formula  case  functional  remark  dopant or impurity segregation energy, bulk Mo substitutional site as zero (negative if trapped) [eV]
F at the Σ17 (530)[001] STGB in bcc Mo  on a Mo site at a distance of 0.6 Å from the grain boundary plane, 1 solute atom per 0.87 nm² of boundary  r2SCAN  this method missed its lab check  -2.35